First-principles data

Formula & Space group & System & Theory & Remark & e²qQ/h (⁹¹Zr) [MHz] & Atomic spin population (Voronoi partitioning) [electrons] \\
\hline
m-ZrO₂ & - & Al_Zr-Hf_Zr associate, charge 0, spin 1/2, about C1 symmetry, nucleus: Zr with 7 O at 2.03 to 2.33 Å, 2.33 Å from the atom with the most spin & r2SCAN on HSE06 geometries & a lower, rearranged state exists & -33.0 & -0.011 \\
ZrHfO₄ & Pc & Mg_Hf-V_O associate, polar orthorhombic phase, Hf and Zr in alternate (001) planes, charge +1, spin 1/2, on the O site with 2 Hf and 1 Zr at a mean 2.11 Å, about C1 symmetry, nucleus: Zr with 7 O at 2.10 to 2.22 Å, 2.15 Å from the atom with the most spin & PBEsol on HSE06 geometries & this charge is never the stable one & 11.4 & -0.011 \\